r2SCAN meta-GGA gives Eu2Mo2O7 pyrochlore a maximum magnetic moment on an individual atom of 6.28 μ_B, a J_s of 1.31 T, an absolute spin polarisation at the Fermi level of 100 % and an energy of the lowest non-ferromagnetic order relative to the ferromagnetic state of 8 meV per magnetic atom. r2SCAN meta-GGA predicts that double perovskite La2CoIrO6 has a maximum magnetic moment on an individual atom of 2.61 μ_B, a J_s of 0.37 T, an absolute spin polarisation at the Fermi level of 100 % and an energy of the lowest non-ferromagnetic order relative to the ferromagnetic state of 6 meV per magnetic atom.